First-principles data

bare Ru(0001), reaction HfCp2Me2 → C12H15Hf* + H* (by C-H scission; HfCp2Me2 = bis(cyclopentadienyl)dimethylhafnium) at a full inhibitor layer of trimethoxy(propyl)silane (bound by Si(nPr)(OMe)3 → SiC6H15O3* + ½ H2; 1.9 per nm²), less one molecule per cell,, 1.57 nm² cell / r2SCAN+rVV10 / C–H distance between the reacting atoms in the transition state 1.46 Å / H–Ru distance between the reacting atoms in the transition state 1.68 Å / C–Ru distance between the reacting atoms in the transition state 2.08 Å
clean (110) facet of W, reaction Hf(NMe2)4 → C8H23HfN4* + H* (by C-H scission; Hf(NMe2)4 = tetrakis(dimethylamido)hafnium) at a full inhibitor layer of phenol (bound by phenol → C6H5O* + ½ H2; 2.7 per nm²), supercell area of 1.48 nm² / r2SCAN+rVV10 / C–H distance between the reacting atoms in the transition state 1.78 Å / H–W distance between the reacting atoms in the transition state 1.97 Å / C–W distance between the reacting atoms in the transition state 3.24 Å